DFT results

Formula & Space group & System & Method & min. optical phonon freq. at Γ (imag. as negative) [1/cm] \\
\hline
chalcopyrite-type zinc tin antimonide & - & - & optPBE-vdW & 39.87 \\
LaMnCoP$_2$ & I-4m2 & at the lattice parameters of SrMnCoP$_2$ & GGA-PBEsol & 114.4 \\
InAl$_3$AsSb$_3$ & R3m & - & HSE & 36.31 \\
L12 TiPt3 & Pm-3m & - & HSE & 101.8 \\